First-principles data

Pt5Ga3 [Cmmm, #65], (110) slab, Ga termination above 2 Pt by r2SCAN -> work function 4.18 eV
A15 V3Sb [Pm-3n], (100) surface, ending in V over V2Sb by r2SCAN -> work function 3.65 eV
Sc2Rh5AlB2 [P4/mbm, #127], (210) slab, Sc termination above RhAl (out of Rh3Al) and Sc by r2SCAN -> work function 4.14 eV
ZrRh3B [Pm-3m, #221], (100) slab, Rh2B termination above ZrRh by r2SCAN -> work function 5.44 eV
La6Bi2Sb3Se [C2/m, #12], (100) slab, La2BiSb termination above La2SbSe by r2SCAN+rVV10 -> work function 3.53 eV
TaNb3Ru4 [P4/mmm, #123], (100) slab, 4 Ru termination above TaNb3 by r2SCAN -> work function 3.97 eV
Ti3SiC [Cmcm, #63], (130) slab, Si termination above Ti by r2SCAN -> work function 4.20 eV
Hf2NiRuSb2 [I-42d, #122], (001) slab, NiRu termination above Hf2Sb2 by r2SCAN -> work function 3.61 eV
Ti3Sn [Cmcm], (110) surface, ending in Ti over Sn by r2SCAN -> work function 4.08 eV
Ni2GaO4 [Fd-3m], (110) surface, ending in half a plane of O over half a plane of NiO and NiGaO2 by r2SCAN -> work function 5.81 eV
CuGaAl4Se8 [P-42m, #111], (103) slab, a half layer of CuGa termination above 2 Se by r2SCAN -> work function 5.25 eV
TaW7 [P4/mmm, #123], (101) slab, a half layer of TaW termination above 2 W by r2SCAN -> work function 4.01 eV
Ca2RhCuIn [Imm2, #44], (011) slab, In termination above Rh by r2SCAN -> work function 3.75 eV
Hf4CoP [P4/mcc, #124], (100) slab, a half layer of P termination above Hf by r2SCAN -> work function 3.93 eV
BaLa5Te8 [I-4, #82], (100) slab, Te termination above 2 La by r2SCAN+rVV10 -> work function 2.94 eV
GdRu2Al10 [Cmcm, #63], (111) slab, 2 Al termination above 2 Al and GdAl by r2SCAN -> work function 4.07 eV
V6CoGa [Pm-3, #200], (100) slab, V termination above V2Co by r2SCAN -> work function 4.00 eV
Ba3Al2SnSi [Imm2], (001) surface, ending in Ba over Si by r2SCAN -> work function 1.70 eV
Sc2Fe3Si5 [P4/mnc, #128], (101) slab, ScSi termination above Si by r2SCAN -> work function 4.03 eV
L12 HfAl3, (100) slab, 2 Al termination above HfAl by r2SCAN -> work function 4.28 eV
Sc5Si2Te [I4/mcm], (110) surface, ending in Sc2Te2 over 2 Sc by r2SCAN -> work function 3.02 eV
Ti4IrAg [P4/mmm], (101) surface, ending in Ti over Ti and IrAg by r2SCAN -> work function 3.27 eV
YHf2Sn [Cmcm, #63], (001) slab, YHf2Sn termination above YHf2Sn by r2SCAN -> work function 3.79 eV
CaPd2As2 [I4/mmm, #139], (101) slab, Ca termination above Pd by r2SCAN -> work function 2.36 eV
Sr5Si3 [I4/mcm], (112) surface, ending in Sr over 2 Sr by r2SCAN -> work function 2.27 eV
SrNi2Ge2 [I4/mmm, #139], (001) slab, Ge termination above 2 Ni by r2SCAN -> work function 4.67 eV
Ti5NbSb2 [P-4m2, #115], (110) slab, 2 Ti termination above TiNb by r2SCAN -> work function 3.42 eV
Ca5Ga3 [I4/mcm, #140], (110) slab, 2 Ca termination above Ca2Ga2 by r2SCAN -> work function 2.86 eV
Hf3Si [Pm-3m, #221], (110) slab, a half layer of HfSi termination above 2 Hf by r2SCAN -> work function 3.71 eV
Y3HfN4 [Cmmm, #65], (201) slab, N termination above Y3HfN2 by r2SCAN -> work function 1.74 eV
L21 Co2NbSn, (111) slab, a half layer of Sn termination above Co by r2SCAN -> work function 4.55 eV
L12 VCo3, (110) slab, 2 Co termination above VCo by r2SCAN -> work function 4.73 eV